## CaMgWMoO8 [I-4, No. 82]
DFT (PBE) results
remark: doubtful: the cell and its end members may not have kept one structure
energy relative to the composition-weighted average of Ca2WMoO8 and Mg2WMoO8 in their C2 forms: 45.30 meV/atom